According to r2SCAN, VFe4AlSi2 in R-3m (-1.5% biaxial strain in the (10-10) plane) has a volume of 10.4 Å³ per atom. According to HSE06, rhombohedral BaSrBiVO<sub>6</sub> in R3, No. 146 has a volume of 15.0 Å³ per atom. According to HSE06+D3(BJ), monoclinic Hf<sub>2</sub>VS<sub>2</sub>Se<sub>3</sub>Te in Cm, No. 8 has a volume of 21.9 Å³ per atom. At the rVV10 level, cubic SeF<sub>6</sub> in Im-3m, No. 229 (at a pressure of 8 GPa) shows a volume of 12.6 Å³ per atom.